## TiGaSi (Cmcm), biaxial ε∥ = -2.4%, (001) plane
HSE06 results
cell volume per atom: 14.3 A^3/atom

## ScZn3 (Fm-3m)
HSE06 results
cell volume per atom: 16.2 A^3/atom

## Ti4ZnPt (Cmmm)
PBEsol results
cell volume per atom: 15.6 A^3/atom

## V4NiGaC2 (P-6m2)
r2SCAN results
cell volume per atom: 11.3 A^3/atom

## TaAu (Cmme)
r2SCAN results
cell volume per atom: 17.6 A^3/atom

## Nd2Ir3Pt (R-3m)
PBEsol results
remark: doubtful
cell volume per atom: 18.0 A^3/atom

## Li4ZrS4 (I-42m)
PBEsol results
cell volume per atom: 21.6 A^3/atom

## TiZrBi (I4/mmm)
HSE06 results
cell volume per atom: 22.0 A^3/atom